| crystal | symmetry | case | experimental value | method | remark | result |
|---|---|---|---|---|---|---|
| 9R-BaRuO3 | R-3m | Co substituting for Ru (site 1 of 2), 16.7% Co | - | DFT-r2SCAN | - | unit-cell parameter a 5.744 Å; cell length c 21.49 Å; average nearest-neighbor distance at the 6-coordinate dopant site 1.913 Å; relative change in mean atomic volume -0.565 % |
| Cd1 Mg1 S2 | Pmc21 | - | - | DFT (LDA) | doubtful: it includes the strain energy of another functional's geometry | formation energy -1.09 eV atom⁻¹ |
| Au1 C1 Zr2 | P63/mmc | - | - | optB88-vdW | - | near-Fermi-level density of states (DOS, window half-width ≈ 0.4 eV) 0.718 states/eV per atom |
| Co4 Cu1 | R-3m | - | - | DFT-r2SCAN | doubtful: it includes the strain energy of another functional's geometry | formation energy 0.04 eV atom⁻¹ |
| S4 Sn1 Te1 | - | two-dimensional (2D) nanosheet | - | r²SCAN+rVV10 | - | ionisation energy 6.16 eV |
| O7 P2 V1 | P21 | Cr replacing vanadium (Cr_V), 1 out of 4 | - | DFT-r2SCAN | - | M_tot per cell 5 Bohr magnetons; maximum site-projected spin moment 2.470 Bohr magnetons |
| Mo1 S3 Se1 V1 | Pmm2 | neutral S-on-Se antisite defect (S_Se), periodic cell with 24 atoms | - | HSE03 | - | near-Fermi-level density of states (DOS, window half-width ≈ 0.4 eV) 0.362 states/eV per atom |
| A-La2O3(10-11) slab | - | 8.9 Å slab | bulk La2O3 (P-3m1): band gap 6.0 eV | DFT-HSE06 | - | calculated bandgap energy 2.10 eV |
| θ-TaN | P-6m2 | - | - | DFT-HSE06 | - | near-Fermi-level density of states (DOS, window half-width ≈ 0.4 eV) 0.022 states/eV per atom |
| CdClI | P21/m | - | - | HSE06+D3 | - | mean atomic volume 32.7 Å^3/atom |
| Fe9 Ge8 Re1 | Cm | dopant pair: middle | - | DFT-r2SCAN | - | shortest Re–Re distance 2.739 Å |
| Au1 Cu2 La4 Ru1 | Pmm2 | - | - | r²SCAN+SOC | - | near-Fermi-level density of states (DOS, window half-width ≈ 0.4 eV) 0.760 states/eV per atom; excess enthalpy over a mechanical mixture of Pmm2 La4RuCu3 and Pmm2 La4RuAu3 4.403 meV per atom |
| Ga4AlP2Sb3 | Cm | N substituting for P (next to 1 Al and 3 Ga), 1 in 6 | - | DFT-PBEsol | doubtful: it includes the strain energy of another functional's geometry | substitution energy 1.31 eV |
| Al3 Pd1 Sr1(100) slab | I4mm | 8.7 Å slab | - | HSEsol | - | work function Φ 3.79 eV |
| Cd2 Pb1 Se1 Te2 | Cm | - | - | PET-OMat-S+D3(BJ) (machine-learned potential) | without LO-TO splitting | highest-frequency Γ mode without LO–TO splitting 181 1/cm |
| H2 O5 V2 | C2/m | - | - | MS0 | - | net magnetic moment μ 0.22 μB per atom |
| Ga6 Ge1 Pd8 Sn1 | R3 | - | - | DFT-r2SCAN | - | formation energy -0.59 eV atom⁻¹ |
| Mg3Zn5S5Se3 | Pm | - | - | DD-RSH-CAM | - | calculated largest Eg near the Fermi energy 3.652 eV; calculated energy of the lowest unoccupied state relative to the highest occupied state 3.652 eV |
| Ga2 Mg1 | I4/mmm | In replacing Mg (In_Mg), 1 out of 9 | - | DFT-PBEsol | - | substitution energy 0.37 eV |
| ZrRh3Zn2 | P-3m1 | neutral Rh-on-Zn antisite (site 3 of 3), 36-atom cell, from the pure elements | - | DFT-r2SCAN | - | energy of formation 1.84 eV |
| Ga3 In4 N7 | I-4m2 | - | - | GFN1-xTB (tight binding) | - | K0 86 GPa |
| Mg2 O8 Si3 | C2/m | - | - | SevenNet-l3i5 (machine-learned potential) | - | mean atomic volume 9.3 Å^3/atom |
| Ba1 O8 Si2 U1 | Cmcm | Sb replacing Si (Sb_Si), 1 out of 4 | - | DFT-PBEsol | - | unit-cell parameter a 5.746 Å; b 17.20 Å; cell length c 7.500 Å; average nearest-neighbor distance at the 4-coordinate dopant site 1.967 Å; relative change in mean atomic volume 4.036 % |
| Ag5 Mg5 Zn2 | C2/m | neutral Mg vacancy (V_Mg) (site 2 of 3), 36-atom host supercell, chemical potentials taken from the elemental phases | - | DFT-r2SCAN | - | energy of formation 1.00 eV |
| Ge1 Mn1 Pr1 | P4/nmm | - | - | TM | - | near-Fermi-level density of states (DOS, window half-width ≈ 0.2 eV) 1.334 states/eV per atom; spin polarization near the Fermi level 47.45 %; maximum site-projected spin moment 2.070 Bohr magnetons |
| CsBrF6 | R-3m | - | - | vdW-DF | doubtful | directionally averaged hole effective mass (harmonic mean) 3.863 m0 |
| Ge1 Ni2 Pd1 Pt1 Ti1 | P4mm | - | - | optPBE-vdW | doubtful: it includes the strain energy of another functional's geometry | excess enthalpy over a mechanical mixture of P4mm Pd2Ni2GeTi and P4mm Pt2Ni2GeTi 24.47 meV per atom |
| Au1 Pd1 Sb2 | P-3m1 | - | - | MACE-MPA-0 (machine-learned potential) | - | formation energy -0.26 eV atom⁻¹ |
| Au1 Nb1 Rh1(110) slab | I4mm | 9.5 Å slab | - | DFT-PBEsol | - | work function Φ 4.92 eV |
| Cd1 In1 P1 Se1(11-20) slab | R3m | 6.3 Å slab | - | DFT-HSE06 | - | electron affinity χ 3.93 eV |
| full-Heusler HfNi2Sn(110) slab | Fm-3m | 8.8 Å slab | - | DFT-r2SCAN | - | surface energy σ 1.60 J m⁻² |
| Ba1 Ga2 Ni3 | P-1 | - | - | SevenNet-l3i5 (machine-learned potential) | doubtful | lowest optical-branch frequency at the BZ center (negative for an imaginary mode) 41.65 1/cm |